Computed values

| Crystal | System | Functional | Remark | Result |
|---|---|---|---|---|
| gas-phase reaction [Cd(OEt)2]2 → 2 Cd(OEt)2 | - | a collision-limit estimate on CCSD(T)//PBE0-D3(BJ) | not checked against measurements | log10 of an upper bound on the high-pressure rate constant in s⁻¹ at 200 °C 0.8; log10 of an upper bound on the high-pressure rate constant in s⁻¹ at 300 °C 4.0; log10 of an upper bound on the high-pressure rate constant in s⁻¹ at 400 °C 6.2 |
| O vacancy near the interface of HfO₂/SiO₂ on Si(001) | 0.5 Å into the amorphous SiO2 from interface 2, the first interface of SiO2 with HfO2, at a site bonded to 2 Hf + 1 Si | TASK | one site in one model; the defect moves or rebonds away from this site; the same calculation in HSE06 missed its lab check | +2/0 trap level above the silicon valence band edge 0.94 eV |
| surface reaction CH₂(ads) + O(ads) → CH(ads) + OH(ads) on Rh(211) | - | r2SCAN+rVV10//rev-vdW-DF2 | not checked against measurements; the slab's lower magnetic state isn't used | reaction energy with each species adsorbed separately -0.84 eV |
| amorphous In-Ga oxide (In:Ga = 1:2) | In atom (neighbours O at 2.13, 2.15, 2.15, 2.18, 2.25 and 2.35 Å; nearest metal Ga at 3.07 Å; 4.85 Å from the defect) at an O vacancy (charge +1; the missing O was bonded to 2 In and 1 Ga; nearest metals Ga at 1.7 Å, In at 2.0 Å, In at 2.3 Å, Ga at 3.4 Å and Ga at 3.4 Å) | LAK on r2SCAN geometries | a learned potential made the glass; this form is never the stable one in HSE06 | local s spin magnetization inside the PAW sphere 0.004 electrons; n_p↑ − n_p↓ within the atomic PAW sphere 0.004 electrons; on-site d spin population (PAW sphere) 0.002 electrons |
| Si3H8 adsorbed on Si-terminated TaSi2(10-12) precovered with 6.5 I per nm² | 1.53 nm² cell | rev-vdW-DF2 | the surface itself rearranges; an adsorbed state may be short-lived; it may split as it lands; the search may have missed a lower arrangement of the layer | maximum Si-H bond length within the adsorbate 1.50 angstrom; Si–Si bond length in the adsorbate 2.35 angstrom |
| P substituting for Ru at the RuAl(110)/Si-terminated 3C-SiC(111) coincidence interface | one solute per 1.64 nm² of interface, lattice-matched at 13:20 surface cells with a 16.1° twist, mismatch strain of 0.8% and -1.3% taken up by SiC | r²SCAN | this method missed its lab check; an idealized interface, with no sites tried inside the SiC; the host has moments that may be an artifact | solute-induced change in the work of separation per solute atom in the Rice-Wang model, solute on the RuAl side after fracture (negative = embrittling) -1.11 eV; solute effect on work of separation, ΔW_sep per unit area, solute on the RuAl cleavage surface -0.11 J/m2 |
| unsupported 8-cation-layer (011) slab cleaved from ferroelectric o-Hf₀.₅Zr₀.₅O₂ (Pca21) | 1 × (H⁺ attached to the negative side, F⁻ to the positive side) per 37 Å² cell, Hf and Zr occupying alternate planes, polar along c | one-shot HSE06 on r2SCAN+rVV10 orbitals and geometries | not checked against measurements; rough, as the bare film leaves this phase | energy of reaction of the pristine film with HF, per charge pair formed on its faces (negative if exothermic) -1.373 eV |
| InGaZnO₄ (space group R3m) with 6.25% Sn substitution on the In sublattice (7.7×10²⁰ cm⁻³) | crystalline, Ga and Zn in distinct layers, ordered neutral dopants, lattice constants fixed at pristine r2SCAN values, SOC neglected | LAK on r2SCAN geometries | not checked against measurements | host-core-aligned shift of the valence band maximum (VBM) with doping 0.007 eV; valence-band-edge spectral weight after doping 100 %; Sn character at the top of the valence band 0.0 %; doping-induced conduction band edge shift (aligned at the host cores) -0.069 eV; CBM spectral weight 99 %; percentage contribution of tin to the conduction band minimum (CBM) 2.5 % |
| amorphous InGaZnO₄ quenched at 3 K/ps | O atom (neighbours Ga at 1.81 Å (which has 4 O), Zn at 2.01 Å (4 O), In at 2.13 Å (5 O); 2.88 Å from the defect) at an O vacancy (charge 0; the missing O was bonded to 1 In and 2 Ga; nearest metals Ga at 1.5 Å, Ga at 1.7 Å, In at 2.4 Å, In at 3.2 Å and Ga at 3.6 Å), spectral broadening 1 eV, measured ZnO peak used as the energy calibration standard | r2SCAN with a full core hole | such values missed their lab check; a learned potential made the glass | O K-edge XANES onset energy at σ = 0.25 Mb 531.91 eV; O K-edge XAS intensity-weighted average energy (IWAE, 528–548 eV) 538.50 eV; E_peak (O K-edge XAS, peak 1 of 3) 534.2 eV; O K-edge absorption peak energy (2nd of 3 peaks) 537.9 eV; hν at O K-edge XAS peak 3 of 3 546.0 eV |
| homogeneous gas-phase silylation step TiCl₄ + SiH₂Cl₂ → Ti(SiHCl₂)Cl₃ + HCl | - | ωB97X-D3(BJ) | - | d(Ti–Si) of the new bond in the first product 2.50 angstrom; first-product Mayer bond order for the newly created Ti–Si bond 0.93; q_Hirshfeld(Ti) in product 1 0.35 e; interatomic distance R(H-Cl) of the newly created bond in the second product 1.28 angstrom; H-Cl Mayer BO (bond formed, product 2) 0.99 |
| Ge-H oxidation of GeH₂(GeH₃)-H (Ge cluster model) by H₂O₂(aq) | concerted oxidation with 3 additional explicit waters, etchant concentration 1 mol L⁻¹ | ωB97M-V/SMD//B3LYP-D4 | this method missed its lab check; probably too high, as this functional overestimates saddles with a long O-O bond | ΔG‡ vs separated reactants (Ge–O and H–O formation, Ge–H and O–O cleavage, transfer of 4 H, 25 °C) 168.2 kJ mol⁻¹ |
| the aqueous cleavage of the Ge-Sn bond of GeH2(OH)-SnH3 (a cluster model of GeSn) by F⁻ | 3 further explicit waters, etchant at 1 mol/L, direct path with no adduct | ωB97M-V/C-PCM//B3LYP-D4 | this method missed its lab check | ΔG‡(25 °C, largest rise from reactants or any earlier minimum) 111.8 kJ mol⁻¹; base-10 logarithm of the per-bond Eyring rate in s⁻¹ at 25 °C and an etchant concentration of 1 mol L⁻¹ -6.8 |